DFT results

Task: estimate the r2SCAN+D4 result for C₆H₄O₄S₂ in P1.
Answer: energy above competing phases 189 meV/atom

Task: estimate the r2SCAN+U result for Li₂Mn₃F₁₂ in Cmm2.
Answer: density 3.46 g/cm³ and energy above competing phases 48 meV/atom